Compound	System	Functional	Remark	Rigid-layer shear mode frequency [cm⁻¹]	out-of-plane rigid-layer mode frequency [cm⁻¹]
bilayer of BiTeBr (Te-Bi-Br from the bottom) on BiTeBr (Br-Bi-Te from the bottom) in AcB AcB stacking	site order: bottom to top, uppercase = anion	optB86b-vdW	not checked against measurements	15.9	22.2